DFT results

LDA gives a two-dimensional crystal of ordered InSe0.5S0.5 (P3m1) (1L) an electron effective mass of 0.20 m_e.
r2SCAN gives ordered In0.5Al0.5N (I-42d) a lattice constant a of 4.708 Å and a lattice constant c of 9.184 Å.
BLYP gives the (110) surface of Pb6S5Se (P2/m) (3.7 Å film) an electron affinity of 3.2 eV.
PBEsol predicts that Al3 Lu1(0001) surface (P63/mmc) (4.6 Å thick layer) has a work function of 3.6 eV.